crystal; symmetry; case; functional; remark; result
GeSi4C; Cm; -; mBEEF; -; formation energy from the elements 0.2 eV/atom
Ba2MgSe2Cl2; I4/mmm; -; BLYP; -; single-crystal elastic constant C44 -0.22 GPa
PbBiO2F; P21/m; +1.5% uniaxial strain along [001], other dimensions held; DFT-r2SCAN; -; "mean nearest-neighbour (NN) spacing 2.360 Å; minimum first-shell distance around O 2.273 Å; longest O–X distance (X = first-shell neighbor) 2.455 Å"
YMoN3; Ama2; -; DFT-PBEsol; doubtful; ε(0) 26
CsRbSn2O3; R-3m; -0.8% biaxial strain in the (10-10) plane; DFT-r2SCAN; -; calculated minimum direct energy gap 1.372 eV
Ta5Mo; Cmmm; -; PET-OMAD-S (machine-learned potential); -; lowest optical-branch frequency at the BZ center (negative for an imaginary mode) 77.45 cm^-1
niobium monosulfide (NbS); P63/mmc; started as wurtzite; PBEsol+DMFT; -; "maximum dynamically screened moment of a d shell in the paramagnetic state 0.188 μ_B; largest unscreened (instantaneous) d-shell local moment 1.763 μ_B; mass enhancement factor 1.161"
KLuRuH6; F-43m; -; HLE16; -; "ε∞ (isotropic average) 4.705; static refractive index n(0) averaged over directions 2.169; birefringence n∥ − n⊥ relative to the optic axis 0.000"
TaPd; P4/nmm; -; SCAN; -; "density of states N(E) averaged over approximately EF ± 0.2 eV 0.493 states/eV per atom; average vF 4.984 10⁵ m/s"
La3Bi6SbAs2; C2/m; -1% biaxial strain in the (010) plane; DFT-HSE06; -; calculated energy band gap 0.0 eV
RbTlPb2Cl6; R3; -; PET-MAD-S 1.6 (machine-learned potential); -; "single-crystal elastic constant C44 7.81 GPa; Voigt-Reuss-Hill Poisson ratio ν_VRH 0.378; longitudinal sound velocity vl (polycrystalline) 2.489 km s⁻¹; transverse wave speed cT in a polycrystalline solid 1.103 km s⁻¹; ΘD (elastic) 114.1 K"
Cu2MgSiS3Te; Cm; -; DFT-PBEsol; doubtful; directional harmonic mean hole mass ⟨1/mh*⟩⁻¹ 0.635 m0
In8P7As; F-43m; -; DFT-r2SCAN; -; calculated energy band gap 0.9 eV
SrAuSi; I-4m2; -; DFT-r2SCAN; -; "phonon resistivity ρph perpendicular to c at T = 300 K 106.0 μΩ-cm; phonon resistivity ρph parallel to c at T = 300 K 99.99 μΩ-cm; electron-phonon coupling constant λ 0.740; electron mean free path at 300 K 2.777 nm"
In3Al4SbAs6; Cm; -; PBEsol+D3; doubtful: the gap is so narrow that the bands may be inverted; directional harmonic mean hole mass ⟨1/mh*⟩⁻¹ 0.294 m0
ScZnGaAl; Pmmm; -; MACE-MPA-0 (machine-learned potential); -; "GH 57.29 GPa; polycrystalline Young's modulus (Hill) 141.0 GPa; Voigt-Reuss-Hill Poisson ratio ν_VRH 0.230; longitudinal sound velocity vl (polycrystalline) 5.664 km s⁻¹; transverse wave speed cT in a polycrystalline solid 3.353 km s⁻¹; ΘD (elastic) 431.1 K"
thortveitite-type calcium pyroarsenate; C2/m; -; HISS; -; calculated minimum direct energy gap 6.793 eV
SbSe5; P2/m; -; DFT-r2SCAN; -; mean Se–neighbor distance (6 nearest neighbors) 2.997 Å
Mn8BC3; P422; -; PET-OMat-S (machine-learned potential); doubtful: the cell and its end members may not have kept one structure; formation energy referenced to the I4/mcm phases of Mn2B and Mn2C 12.81 meV/atom
Ti2CuPd5; I4/mmm; -1.2% biaxial strain in the (001) plane; DFT-PBEsol; -; lowest optical-branch frequency at the BZ center (negative for an imaginary mode) 85.89 cm^-1
Ag6Ga; C2/m; -; SG4; -; formation energy from the elements 0.0 eV/atom
HgGa4P4Se; R3m; -; DFT-PBEsol; -; directional harmonic mean hole mass ⟨1/mh*⟩⁻¹ 0.237 m0
Au2InGaTe4; I-42m; -; DFT-r2SCAN; without LO-TO splitting; top zone-centre optical mode 201 cm^-1
Sr3ZnMg3Si2; P-62m; on the lattice of Sr3ZnAl3Si2; DFT-PBEsol; -; room-temperature resistivity 57 μΩ-cm
boron monoselenide (BSe); P63/mmc; -; RPA@r2SCAN; -; formation energy from the elements 1.0 eV/atom
SnGe5C2; Cmm2; at 8 GPa; WC; -; cell volume per atom 17 A^3/atom
Ca2LaTaO6; R-3; at 10 GPa; DFT-HSE06; -; calculated minimum direct energy gap 5.596 eV
MnP-type nickel germanide; -; +2% uniaxial strain along [001], other dimensions held; DFT-r2SCAN; -; lowest optical-branch frequency at the BZ center (negative for an imaginary mode) 102.0 cm^-1
SrSiF; R-3m; -; DFT-PBEsol; -; bulk modulus K 65 GPa
Zr2Ni2AlSb; I-42d; -; DFT-HSE06; -; lowest optical-branch frequency at the BZ center (negative for an imaginary mode) 105.9 cm^-1
In3GaN4; P-4m2; -; DFT-HSE06; -; calculated energy band gap 0.9 eV
BaAl; Pm-3m; -; SCAN; -; cell volume per atom 36 A^3/atom